Calculated properties

[HSE06 on r2SCAN geometries] amorphous MgSiO3 with one added Ni atom, ground-state site in each structural model, averaged over models (remark: not checked against measurements; a learned potential made the glass; charge or spin leaves the guest in some cells; inside a band): (3+/2+) CTL above the VBM = -0.42 eV
[DD-r2SCAN] beta-trisilicon tetranitride, hafnium-carbon pair (Hf_Si–C_Si), N↑ − N↓ equivalent to 0 μB at q = 0 and 1 μB at q = -1: acceptor ionization energy (0/1−) = 3.94 eV, (0/1−) CTL below the CBM = 3.01 eV
[DFT-HSE06] m-hafnium(IV) oxide, copper-scandium pair (Cu_i–Sc_Hf), N↑ − N↓ equivalent to 0 μB at q = +2 and 1 μB at q = +1: (2+/1+) CTL above the VBM = 0.88 eV, (2+/1+) CTL below the CBM = 4.84 eV
[DFT-HSE06] cubic boron monoarsenide [F-43m], nickel substituting for boron, N↑ − N↓ equivalent to 3 μB at q = 0 and 2 μB at q = -1: acceptor ionization energy (0/1−) = 0.58 eV, (0/1−) CTL below the CBM = 1.25 eV
[DFT-HSE06] 2H-aluminium nitride, sulfur-magnesium pair (S_N–Mg_Al), charge-state-specific ground-state geometry (remark: not checked against measurements): (1+/0) CTL above the VBM = 0.29 eV, pressure coefficient of the energy separation from the VBM up to the (+1/0) level = -2 meV/GPa, pressure dependence of the (+1/0) level depth below EC, d(EC − ET)/dP = 45 meV/GPa
[DD-RSH-CAM] zinc-blende ZnS [F-43m], gadolinium substituting for zinc (remark: a charge may not be stable; this method missed its lab check; 4f levels left out): (1+/0) CTL above the VBM = 4.03 eV, donor ionization energy (1+/0) = 0.07 eV, acceptor ionization energy (0/1−) = 4.05 eV, (0/1−) CTL below the CBM = 0.04 eV
[DD-r2SCAN] β-Ga2O3 [C2/m], Se on O's site, on the O site with 3 Ga neighbours at a mean 1.91 Å, net spin 0 μB at charge +4 and 1 μB at charge +3, in a metastable form at charge +4 (remark: it has rearranged away from the named sites; one charge is never the lowest (negative U); an unsure charge correction): (4+/3+) CTL above the VBM = 2.16 eV, (4+/3+) CTL below the CBM = 3.38 eV
[DFT-HSE06] phosphorus occupying one nitrogen site in a single layer of β-ZrNCl in vacuum (remark: one charge is never the lowest in HSE06 (negative U); such values missed their lab check): (2+/1+) CTL above the VBM = 1.91 eV, (2+/1+) CTL below the CBM = 0.98 eV, ε(+2/+1) vs. vacuum = -5.52 eV, (1+/0) CTL above the VBM = 0.83 eV, donor ionization energy (1+/0) = 2.06 eV, ε(+1/0) vs. vacuum = -6.60 eV
[DFT-HSE06] sapphire (aluminum(III) oxide), yttrium-carbon pair (Y_Al–C_Al), charge-state-specific ground-state geometry (remark: not checked against measurements): acceptor ionization energy (0/1−) = 4.89 eV, pressure coefficient of the energy separation from the VBM up to the (0/-1) level = 10 meV/GPa, pressure dependence of the (0/-1) level depth below EC, d(EC − ET)/dP = 41 meV/GPa
[r2SCAN+rVV10+SOC] an adatom of Zn on free-standing monolayer 2H-WSe2 (remark: such values missed their lab check): (1+/0) CTL above the VBM = -0.55 eV, donor ionization energy (1+/0) = 1.96 eV, ε(+1/0) vs. vacuum = -5.63 eV
[DFT-HSE06] zinc-blende carborundum, platinum substituting for silicon, charge-state-specific ground-state geometry (remark: the spin is unsure; not checked against measurements): acceptor ionization energy (0/1−) = 1.76 eV, pressure coefficient of the energy separation from the VBM up to the (0/-1) level = 6 meV/GPa, pressure dependence of the (0/-1) level depth below EC, d(EC − ET)/dP = -8 meV/GPa
[HSEsol] zircon (ZrSiO4), phosphorus-lanthanum pair (P_Si–La_Zr), charge-state-specific ground-state geometry (remark: its two charges lie on unlike sites or axes; not checked against measurements): (0/2−) CTL above the VBM = 5.95 eV, pressure coefficient of the energy separation from the VBM up to the (0/-2) level = 21 meV/GPa, pressure dependence of the (0/-2) level depth below EC, d(EC − ET)/dP = 4 meV/GPa